DFT results

compound & symmetry & method & remark & net magnetic moment [μB per atom] & measured \\
\hline
SrLaAlTiO6 & P4bm & r2SCAN & - & 0.00 & - \\
La3NiAlO7 & P63 & r2SCAN+U & the magnetic order is undecided & 0.17 & - \\
monoclinic La$_{24}$V$_7$BO$_{48}$ & Pm & HSE06 & the magnetic order is undecided & 0.17 & - \\
trigonal Mg$_3$Ti$_4$N$_4$ & P$\bar{3}$m1 & r2SCAN & - & 0.00 & - \\
tetragonal Ta$_8$SbSe & P4 & r2SCAN & - & 0.00 & - \\
orthorhombic Sr$_3$AlN$_3$ & Cmce & r2SCAN+rVV10 & - & 0.00 & - \\
tetragonal ZnGa$_2$SnP$_4$ & I$\bar{4}$2m & HSE06 & - & 0.00 & - \\
monoclinic CoNb$_4$S$_4$ & C2/m & r2SCAN & the magnetic order is undecided & 0.00 & - \\
orthorhombic ordered Ga$_{0.5}$Al$_{0.5}$As & Pna2$_1$ & r2SCAN & - & 0.00 & - \\
tetragonal ScZr$_3$Si$_4$Te$_4$ & P4mm & PBEsol & - & 0.00 & - \\
orthorhombic Cs$_3$TlNi$_2$Te$_4$ & Cmcm & r2SCAN & - & 0.00 & - \\
cubic NaCu$_4$Sb & F$\bar{4}$3m & PBEsol & - & 0.00 & - \\
rhombohedral Pt$_9$Te$_7$ & R3m & r2SCAN+rVV10 & - & 0.00 & - \\
monoclinic In$_6$AlAs$_7$ & Cm & r2SCAN+rVV10 & - & 0.00 & - \\
hexagonal ordered ZrW$_{0.75}$Mo$_{1.25}$ & P$\bar{6}$m2 & r2SCAN & - & 0.00 & - \\
CsTh6Al7Ge2Si9 & Amm2 & r2SCAN & - & 0.00 & - \\
orthorhombic Cs$_{15}$AgPd$_8$I$_{16}$Cl$_{32}$ & Imm2 & HSEsol & - & 0.00 & - \\
ScHf3C4 & C2/m & r2SCAN & - & 0.00 & - \\
tetragonal Sn$_2$GeO$_6$ & P4$_2$/mnm & r2SCAN & - & 0.00 & - \\
BiCu3Ni4O12 & Im-3 & r2SCAN+rVV10 & - & 0.20 & - \\
B2 MgAu & - & r2SCAN & - & 0.00 & - \\
monoclinic Co$_{32}$Si$_{15}$B & Pm & r2SCAN & - & 0.54 & - \\
CuP15 & P-1 & r2SCAN & - & 0.00 & - \\
triclinic Mg$_5$Be$_{11}$Ga$_2$Te$_{18}$ & P1 & HSEsol & - & 0.00 & - \\
trigonal Ni$_4$AsTe$_7$ & P3m1 & r2SCAN & - & 0.00 & - \\
ZnBeGe2N4 & I-4 & r2SCAN+rVV10 & - & 0.00 & - \\
tetragonal WO$_2$F & P4/mmm & r2SCAN & - & 0.00 & - \\
orthorhombic Th$_3$Os$_4$Si$_4$ & Immm & r2SCAN & - & 0.00 & - \\
Ru2TiAl & P4/mmm & r2SCAN & - & 0.00 & - \\
hexagonal FeSi & P6/mmm & r2SCAN & - & 0.00 & FeSi (phase not stated): saturation moment per atom 0.1 μB (5 K, disordered alloy, per Fe atom, magnetisation measurements) \\
hexagonal CsTh$_6$Al$_7$Sn$_2$Si$_9$ & P$\bar{6}$m2 & r2SCAN & - & 0.00 & - \\
orthorhombic InAl$_2$N$_3$ & Cmc2$_1$ & r2SCAN+rVV10 & - & 0.00 & - \\